First-principles data

Al4Te2SeS, As substituting for S in a sheet, 1 in 4
functional: LDA
theoretical maximum gap around the Fermi energy: 1.208 eV
theoretical HOMO-LUMO energy gap ΔE_HL: 0.128 eV

monoclinic RbNaH2O2 [Pm, No. 6], N atom occupying an O lattice site (6-fold site), 1 in 12
functional: r2SCAN
remark: doubtful
theoretical maximum gap around the Fermi energy: 1.802 eV